* USbS4 [C2/m]: r²SCAN+rVV10 hole DOS mass mdh 1.9 m0, effective density of states in the valence band at room temperature 6.6e+19 per cm³, separation of the two highest valence bands in the VBM spin channel 0.02 eV
* MnSeS [R3m]: r²SCAN+rVV10 electron effective mass 1.00 m0
* Na-ordered P2-NaCo2O4 [Pmmn]: r²SCAN+U hole effective mass along c 1.9 m0, a-axis hole mass mh,a 3.6 m0, hole eff. mass (b direction) 4.6 m0
* Zr2TiNiIr2Al3 [Amm2]: r2SCAN meta-GGA formation enthalpy -0.86 eV per atom
* double perovskite UCoSr2O6: r²SCAN+U number of electrons in occupied 3d states per Co atom 7.1, band center ε_3d − E_VBM of occupied Co states -2.66 eV, number of electrons in occupied 6d states per U atom 1.8, band center ε_6d − E_VBM of occupied U states -3.84 eV, number of electrons in occupied 5f states per U atom 2.4, band center ε_5f − E_VBM of occupied U states -2.47 eV
* NbNaOBr4 [C2]: r²SCAN+rVV10 in-plane electron mass 1.0 m0, electron DOS effective mass 5.3 m0, effective DOS Nc (T = 300 K) 3e+20 per cm³, CB1–CB2 separation 0.55 eV, hole effective mass mp* 2.3 m0, in-plane hole effective mass m*h,∥ 1.6 m0
* In2Te3 (indium sesquitelluride) [Imm2]: r²SCAN+rVV10 incompressibility 25 GPa
* GaIn5Zr6 [Immm]: r2SCAN meta-GGA intensity reflection coefficient at 450 nm 46 %, intensity reflection coefficient at 550 nm 46 %, intensity reflection coefficient at 633 nm 49 %, intensity reflection coefficient at 650 nm 49 %
* Ir2RhY3 [Cmmm]: r2SCAN meta-GGA worst-axis resistivity scaling figure of merit ρ0 × λ 31.3 ×10⁻¹⁶ Ω m²
* OsPaCrO6 [P-31c]: HSE06 hybrid DFT max. abs. magnetic moment per Cr atom (within atomic spheres) 2.41 μ_B, max. abs. magnetic moment per Os atom (within atomic spheres) 1.02 μ_B
* RuNiBi2O8 [Cmmm]: r²SCAN+U energy above the hull (EAH) 55 meV/atom, density 8.01 g/cc, heat of formation with spin-orbit effects included -1.025 eV per atom
* BiMgTaO5 [Pbca]: r2SCAN meta-GGA number of electrons in occupied 6s states per Bi atom 1.7, band center ε_6s − E_VBM of occupied Bi states -8.00 eV, number of electrons in occupied 6p states per Bi atom 1.4, band center ε_6p − E_VBM of occupied Bi states -3.48 eV, number of electrons in occupied 5d states per Ta atom 2.3, band center ε_5d − E_VBM of occupied Ta states -3.85 eV